F/Al(111) at a coverage of 4.8 atoms/nm², recoil ejection of F from the surface, 0.83 nm² slab at 0 K, outermost F launched along the outward normal, 1 bond to substrate Al / r²SCAN molecular dynamics (remark: this method missed its lab check on differences between elements' cohesive energies) / threshold recoil energy: 7.98 eV / ratio of the threshold recoil energy to the frozen-atom removal energy: 1.13